Computed values

Within r²SCAN+SOC, titanium tantalum germanide (Ti₂TaGe₆) (space group No. 21) is found to have a calculated electronic band gap of 0.00 eV.

Within PBE0, Al₂Ga₂TeSeS₂ (space group No. 8) is found to have a calculated electronic band gap of 2.51 eV.